lead lanthanum oxide Pb2La2O7 [Imma] / r2SCAN / enthalpy of formation: -2.3 eV per atom
europium iridium silicide EuIrSi2 [Cmcm] / r2SCAN+U / energy of the trivalent state relative to the divalent state: 0.24 eV per ion / volume contraction on going from the divalent to the trivalent state: 4.5 %
thallium copper sulfide TlCu2S2 [I4/mmm] / HSEsol / density: 7.17 g cm⁻³ / energy above the lowest-energy combination of other phases: 34 meV/atom
pyrite-type MnSe2 / r2SCAN+rVV10 / net magnetic moment μ: 0.0 μB/atom; vs lab value: MnSe2 (P-3m1): saturation moment per atom = 1.3 μB (monolayer, film, approximate, MBE-grown on GaSe-seeded GaAs)
Ba3Ge2O4Te3 [R3m] / r2SCAN+rVV10 / theoretical Eg^dir: 1.83 eV; vs lab value: band gap = 2.08 eV (trigonal)
sphene (CaTiSiO5) [C2/c] / r2SCAN / enthalpy of formation: -3.3 eV per atom; vs lab value: CaTiSiO5 (sphene): formation enthalpy = -2598.7 kJ/mol, or -3.3667 eV/atom (298 K)
calcium manganese oxide CaMn2O4 [Ama2] / r2SCAN+U+rVV10 / maximum magnetic moment on an individual atom: 3.30 μB / volume magnetization μ0M: 0.00 T / lowest energy among non-FM spin configurations, referenced to FM: -16 meV per magnetic atom; vs lab value: CaMn2O4 (orthorhombic, Pbcm): ordered moment = 3.6 μB (for Mn, 4.2 K)
rubidium tantalum oxide RbTaO3 [R3m] / r2SCAN / density: 7.87 g cm⁻³ / energy above the lowest-energy combination of other phases: 21 meV/atom / cohesive energy (E_coh): 6.28 eV per atom
cesium technetium hydride CsTcH8 [Cc] / r2SCAN / density: 3.47 g cm⁻³ / energy above the lowest-energy combination of other phases: 49 meV/atom
CuHgPS4 [I-4] / r2SCAN / density: 4.56 g cm⁻³ / energy above the lowest-energy combination of other phases: -6 meV/atom / cohesive energy (E_coh): 3.11 eV per atom
gadolinium rhenium oxide Gd2ReO5 [I4/m] / r2SCAN / shear modulus μ: 69 GPa / tensile modulus: 181 GPa
potassium iridium oxide K4IrO5 [I4] / r2SCAN / net magnetic moment μ: 0.0 μB/atom